Q: What does r2SCAN + SOC give for Sr3Ge2N2 (space group No. 11) (remark: The undoped crystal's own electrons and holes change the coefficient by 10 μV/K or more up to 10²¹ per cm³ at 300 K, up to 10²¹ at 600 K and up to 10²¹ at 900 K, and the second set's often at heavier doping and lower temperature too. Those values, of which some even have their sign reversed, hang on the overlap, and on giving electrons and holes the same relaxation time. r2SCAN can close a real gap. HSE06 gives these bands no gap)?
A: The S_undoped(300 K) with DOS scattering is -7 μV K⁻¹, the S_undoped(600 K) with DOS scattering is -14 μV K⁻¹ and the S_undoped(900 K) with DOS scattering is -21 μV K⁻¹.